We ran binary-encounter-Bethe (BEB) theory on Hartree-Fock orbitals with an ωB97M-V threshold on gaseous S(OtBu)2 (name: bis(tert-butoxo)sulfur) (remark: not checked against measurements) and found that its total electron ionization cross section at 10 eV is 0.429 Å², its total electron ionization cross section at 12 eV is 0.875 Å², its total electron ionization cross section at 15 eV is 2.52 Å², its total electron ionization cross section at 20 eV is 7.97 Å², its total electron ionization cross section at 30 eV is 16.7 Å² and its total electron ionization cross section at 50 eV is 24.5 Å².
We ran HSE06 on r2SCAN geometries on a Ga atom (bonded to 5 O; 2.44 Å from the defect) at interstitial H (charge -1; as a hydroxyl; nearest metals Ga at 2.4 Å, Ga at 2.5 Å, In at 2.6 Å, In at 2.7 Å and Zn at 3.2 Å) in amorphous oxide with a metal composition of In:Ga:Zn = 3:1:2 (remark: such values missed their lab check; a learned potential made the glass; it may ionize in a larger cell; metals trap two of the electrons, and in HSE06 such forms are almost never as stable as charge +1) and found that its ⁷¹Ga quadrupolar coupling constant C_Q is 9.0 MHz.
When single Sr atom on freestanding monolayer 1H-TaS2 with a V_Ta defect is calculated with r2SCAN+rVV10 on rev-vdW-DF2 geometries (remark: this method missed its lab check; noisy, as this method makes the sheet falsely magnetic), the energy of the penetration transition state referenced to the adatom on the pristine sheet is -0.01 eV.
We ran r2SCAN with a full core hole on an O atom (neighbours Ga at 1.84 Å (which has 4 O), Ga at 1.88 Å (3 O), In at 2.07 Å (5 O); 2.97 Å from the defect) at an O vacancy (charge 0; the missing O was bonded to 1 In, 1 Ga and 1 Zn; nearest metals Ga at 1.5 Å, Zn at 1.7 Å, In at 2.3 Å, Zn at 3.0 Å and Zn at 3.2 Å) in amorphous InGaZnO4 of low density (5.24 g/cm³) (1 eV broadening, energy scale calibrated to ZnO's measured peak) (remark: not checked against measurements; a learned potential made the glass; the structure isn't a minimum in HSE06) and found that its absolute height of the 1st of 3 peaks in the oxygen K-edge absorption spectrum is 0.97 Mb, its O K-edge XAS intensity at the top of peak 2 of 3 (as a cross section) is 1.05 Mb and its peak absorption cross section σ_peak at the oxygen K edge (3rd peak out of 3) is 0.44 Mb.
When the reaction Ir(CH2CHCHCH2)(Cp)* → Ir(CH2CHCHCH2)* + (Cp)* on Ir(211) precovered with 7.7 NH per nm² (surface cell area 1.82 nm²) is calculated with harmonic transition-state theory on RPBE//rev-vdW-DF2 (remark: may be too fast, as any rise to the separated fragments isn't counted; the reactant is unbound in this method, so this means little), the log10 of the forward rate constant in s⁻¹ at 200 °C is -9.3, the log10 of the forward rate constant in s⁻¹ at 300 °C is -5.6 and the log10 of the forward rate constant in s⁻¹ at 400 °C is -3.0.
We ran rev-vdW-DF2 on the reaction SiH4* → SiH3* + H* on Si/Ti-terminated C54-TiSi2(131) (axes a < b < c) (remark: this method missed its lab check) and found that its Ea from the adsorbed reactant is 0.07 eV and its TS energy vs. gas-phase reactant is -1.04 eV.
We ran HSE06 on tin replacing aluminum (Sn_Al) in Ga7AlAs8 (space group No. 216) (ordered alloy) and found that its nearest-neighbour distance dNN of Sn (neighbour: As), charge +1 is 2.58 angstrom and its distance of the Sn atom from the lattice site, charge +1 is 0.02 angstrom.
When Au solute in WC (space group No. 187) (rich limits from the elemental reference phases or the onset of spontaneous vacancy formation, neglecting secondary compound phases) is calculated with r2SCAN (remark: not checked against measurements), the Q_int (equilibrium, W-rich, from the most stable site) is 10.71 eV and the Q_int (equilibrium, C-rich, from the most stable site) is 11.17 eV.